| Compound | Space group | Functional | Mean atomic volume [Å3/atom] |
|---|---|---|---|
| BaMg$_{3}$La$_{2}$ | P4/mmm | r2SCAN+D3(BJ)-ATM+SOC | 34.0 |